RPBE//r2SCAN+rVV10 gives the etch step (*Ge)2(*SiH)SiH + H(g) → (*Ge)2SiH2 + *SiH• (H• breaking the Si-Si dimer bond; Ge in place of two of the site's Si neighbours) on Si(100)-(2×1), with one H on each dimer atom (1.18 nm² cell) (remark: not checked against measurements) a reaction energy with the separated reactants as the zero of energy of -1.10 eV.
r2SCAN+rVV10//rev-vdW-DF2 gives the reaction cyclo[C(CHC)CCHCHCH]* → cyclo[C(CHC)CCCHCH]* + H* on Ir(111) (remark: not checked against measurements) a reaction energy relative to isolated adsorbed species, without coadsorbate interactions of 0.55 eV.
RPBE//rev-vdW-DF2 predicts that the reaction acac* + H2O* → Hacac* + OH* on Rh(111) (Hacac: acetylacetone (enol), acac: acetylacetonate) (remark: not checked against measurements) has a reaction energy relative to isolated adsorbed species, without coadsorbate interactions of 0.30 eV.
r2SCAN+rVV10//rev-vdW-DF2 predicts that Ru(0001): cyclo[C(CHCH)CHCHCHCHCH]* → cyclo[C(CHC)CHCHCHCHCH]* + H* (remark: not checked against measurements) has a reaction energy relative to isolated adsorbed species, without coadsorbate interactions of -0.31 eV.